Calculated properties

| compound | space group | system | functional | remark | result |
|---|---|---|---|---|---|
| ScHfO | P4/nmm, #129 | - | SevenNet-0 (machine-learned potential) | - | ΔE$_{f}$ -1.96 eV/atom |
| YSc$_{5}$N$_{6}$ | P$\bar{3}$m1, #164 | - | PBEsol | - | elastic constant C$_{33}$ 420.2 GPa; elastic constant C$_{44}$ 155.1 GPa; polycrystalline Poisson's ratio ν (Hill average) 0.196; longitudinal sound speed in the polycrystalline material 9.324 km s⁻¹; v$_{t}$ (polycrystal) 5.734 km s⁻¹; θ$_{D}$ from elastic constants 831.0 K |
| MgHgTe$_{2}$ | I$\bar{4}$2d, #122 | - | PET-OMAD-S (machine-learned potential) | - | compression modulus 37 GPa |
| Cd$_{4}$SSe$_{2}$Te | R3m, #160 | - | PBEsol | - | electronic density of states near the Fermi level (within about 0.2 eV) 0.189 states/eV per atom |
| TaCuGe$_{2}$ | P4/nmm, #129 | - | HSE06 | - | elastic constant C$_{33}$ 225.9 GPa; elastic constant C$_{44}$ 89.13 GPa; polycrystalline Poisson's ratio ν (Hill average) 0.274; longitudinal sound speed in the polycrystalline material 5.034 km s⁻¹; v$_{t}$ (polycrystal) 2.810 km s⁻¹; θ$_{D}$ from elastic constants 376.8 K |
| Sn$_{2}$Pt$_{2}$S$_{7}$Te | Cm, #8 | sheared by +3.6% between the [001] and [010] axes | PBEsol | - | energy difference ΔE with respect to the unstrained lattice 1.945 meV per atom; shear stress τ 0.757 GPa |
| KO$_{2}$Cl | C2/c, #15 | - | LDA | doubtful: it includes the strain energy of another functional's geometry | ΔE$_{f}$ -0.97 eV/atom |
| TaMo$_{4}$ | I4/m, #87 | ε$_{biax}$ = +3.6% in the (001) plane, all other strains zero | EAM (force field) | - | wavenumber of the lowest-lying optical phonon at the Brillouin zone centre (negative if imaginary) 124.8 cm-1 |